DFT results

cubic Sr8RuIr3 [Pm-3m, #221] was studied in PBEsol (remark: doubtful: the cell and its end members may not have kept one structure), where its E_mix (ref. Sr2Ir and Sr2Ru, both Fm-3m) equals -0.987 meV/atom.